DFT results

1. MnNiF6 (R-3), (11-20) slab, 7.4 Å film: r²SCAN E_vac − EF 8.30 eV
2. Hf2RuAu6 (C2/m), (001) slab, 18.5 Å film: r²SCAN E_vac − EF 4.60 eV
3. Hf2Ni3CuAl2 (P3m1), (11-20) slab, 6.1 Å film: HSE E_vac − EF 4.49 eV
4. Y2Fe2CSn2 (C2/m), (010) slab, 6.1 Å film: HSE (remark: doubtful) E_vac − EF 4.07 eV